First-principles data

According to TASK, the B-for-Si substitution in the near-interface region of SiO₂ on polar-oriented 4H-SiC (1.5 Å from the SiO₂/4H-SiC(0001̄) interface (C face, interface 2), on the SiC side, site bonded to 4 C) (remark: one site in one model; shallow levels aren't counted) has an equilibrium defect charge at EF − EV = 0, referenced to the 4H-SiC valence band of 1 e and a q at EF = E_CBM (4H-SiC) of -1 e.